First-principles data

When the reaction P-O + HF → P-F + H-O of one molecule with one P-O bond in Si$_{32}$P$_4$O$_{74}$ model of phosphosilicate glass with one phosphorus atom per eight silicon atoms (at one 1.56 Å bond picked as typical, with the attacked P bonded to 4 O, and the leaving O to 1 P and 1 Si at an angle of 143° to the bond, before the molecule comes) is calculated with r2SCAN+rVV10 (remark: the glass is a bond-switching model), the Bader charge of the attacked P is 3.77 e and the Bader charge of the leaving O is -1.60 e.
We ran r2SCAN+rVV10 on the reaction P=O + HF → P(F)-OH of one molecule with one P=O bond in Si$_{28}$B$_6$P$_4$O$_{75}$ glass (a borophosphosilicate with Si, B and P in the atomic proportions 14:3:2) (at one 1.45 Å bond picked as typical, with the attacked P bonded to O at 1.45, O at 1.57, O at 1.57 and O at 1.58 Å, and the double bond's O to P at 1.45 Å, the 1st of 2 such, in the product) (remark: the glass is a bond-switching model) and found that its Bader charge of the attacked P is 3.81 e, its Bader charge of the double bond's O is -1.37 e, its Bader charge of the molecule's F is -0.82 e and its Bader charge of the transferred H is 0.66 e.